{"compound": "GaV", "space_group": "Cmmm, No. 65", "method": "DFT (PBEsol)", "remark": "doubtful: it relaxed to a cell whose proportions differ from the given one's by over 8%", "DOS within ~0.2 eV of EF [states/eV per atom]": 0.707, "avg. Fermi velocity vF [10⁵ m/s]": 4.027, "G_Hill [GPa]": 67.77, "Young's modulus (Voigt–Reuss–Hill average) [GPa]": 178.9, "Poisson's ratio from the Hill-averaged bulk and shear moduli": 0.320, "isotropic aggregate VP [km/s]": 5.871}
{"compound": "NbAlPb₂O₆", "space_group": "Pmm2, No. 25", "method": "DFT (PBEsol)", "V/N [A^3/atom]": 12.2}
{"compound": "InBi₃S₆", "space_group": "R3m, No. 160", "method": "N12", "hole effective mass (harmonic mean over directions) [m0]": 1.128}
{"compound": "SnNi₂Sb", "space_group": "P6̄m2, No. 187", "method": "PET-OMat-S (machine-learned potential)", "incompressibility [GPa]": 113}
{"compound": "VBa₂O₄", "space_group": "I4/mmm, No. 139", "method": "optB86b-vdW", "total magnetic moment per atom [Bohr magnetons per atom]": 0.11}
{"compound": "ZrTe2Se", "space_group": "P21/m", "method": "HSE06+D3(BJ)", "formation energy [eV atom⁻¹]": -1.01}
{"compound": "SrBr₃", "space_group": "P1̄, No. 2", "method": "DFT (PBEsol)", "calculated Eg (direct) [eV]": 1.970}
{"compound": "MgPtPd2", "space_group": "P4/mmm", "system": "+1% biaxial strain in the (001) plane", "method": "PET-OMat-S (machine-learned potential)", "lowest optical-branch frequency at the BZ center (negative for an imaginary mode) [cm⁻¹]": 113.2}